Simulation summary

PW91 predicts that CdHgZnS3 in Imm2 (remark: doubtful: it includes the strain energy of another functional's geometry) has an E_f of -0.52 eV/atom. r2SCAN+D3(BJ) gives Zn3SeTe2 in P3m1 an E_f of -0.61 eV/atom. GGA-PBE predicts that HfNb3Si3Ge in Pm has an E_f of -0.55 eV/atom. GGA-PBEsol predicts that hafnium titanium oxide (HfTi2O6) in I4/mmm has an E_f of -3.12 eV/atom. GGA-PBEsol gives SbSe in P63/mmc an E_f of -0.03 eV/atom. LDA predicts that ordered Ge0.125Si0.875C in P3m1 has an E_f of -0.18 eV/atom. LDA gives PtNi3Ge2Si2 in Pm (remark: doubtful: it includes the strain energy of another functional's geometry) an E_f of -0.46 eV/atom. PET-OMat-S (machine-learned potential) predicts that In8As5Sb3 in Pm has an E_f of -0.17 eV/atom. PET-OMat-S (machine-learned potential) predicts that strontium zirconium palladium phosphide (SrZrPd2P2) in R3m has an E_f of -0.78 eV/atom. AM05 gives SnZnSe2 in R-3m (remark: doubtful: it includes the strain energy of another functional's geometry) an E_f of -0.40 eV/atom. GGA-PBEsol predicts that lanthanum copper aluminum oxide (La4CuAlO8) in C2/m has an E_f of -3.03 eV/atom. r²SCAN gives TaAs2 (tantalum diarsenide) in C2/m an E_f of -0.54 eV/atom. GGA-PBEsol predicts that cobalt platinum silicide (CoPtSi2) in P21 has an E_f of -0.53 eV/atom. GGA-PBE gives Y4Ni9Ga5 intermetallic in R-3m an E_f of -0.57 eV/atom. SevenNet-0 (machine-learned potential) predicts that TaP2 (tantalum diphosphide) in C2/m has an E_f of -0.67 eV/atom. MACE-MPA-0 (machine-learned potential) predicts that LaGe2TaO6 in C2/m has an E_f of -2.36 eV/atom. GGA-PBEsol gives calcium manganese oxide (Ca2Mn3O8) in C2/m an E_f of -2.29 eV/atom. SevenNet-l3i5+D3(BJ) (machine-learned potential) predicts that BAlN2 in P-6m2 has an E_f of -0.51 eV/atom. GGA-PBE gives vanadium molybdenum nitride (VMoN2) in P-3m1 (remark: doubtful: it includes the strain energy of another functional's geometry) an E_f of -0.75 eV/atom. GGA-PBEsol predicts that ordered PbZr0.5Ti0.5O3 in P4mm has an E_f of -2.49 eV/atom. GGA-PBEsol gives ordered In0.5Ga0.5Sb in Cm an E_f of -0.08 eV/atom. r2SCAN+rVV10 gives PbSi3C2Ge2 in P3m1 (remark: doubtful: it includes the strain energy of another functional's geometry) an E_f of 0.27 eV/atom. GGA-PBEsol gives VSn3S7Se in P3m1 (remark: doubtful: it includes the strain energy of another functional's geometry) an E_f of -0.45 eV/atom. GGA-PBE predicts that HfSnS4 in P-4m2 (remark: doubtful: it includes the strain energy of another functional's geometry) has an E_f of -0.80 eV/atom. MACE-MPA-0 (machine-learned potential) gives Co3Au3Sn2 intermetallic in R3m an E_f of 0.15 eV/atom. r²SCAN gives ZnCdV2O7 in C2/m (C2 order with 67% unlike pairs) (remark: doubtful: it includes the strain energy of another functional's geometry) an E_f of -2.21 eV/atom. PET-OMat-S (machine-learned potential) predicts that Co2NiPt in I4/mmm has an E_f of -0.07 eV/atom. GGA-PBEsol gives Cu2PbZrTe4 in Pm an E_f of -0.37 eV/atom. PET-OMAD-S (machine-learned potential) gives titanium molybdenum nitride (TiMoN2) in P4/mmm an E_f of -1.10 eV/atom. rev-vdW-DF2 gives CuGeSSe in Pm an E_f of -0.20 eV/atom. PET-MAD-S 1.6 (machine-learned potential) gives In6N5P in Cm an E_f of -0.08 eV/atom. optB88-vdW predicts that SrC2N2Te2 in C2/c (remark: doubtful: it includes the strain energy of another functional's geometry) has an E_f of -0.25 eV/atom.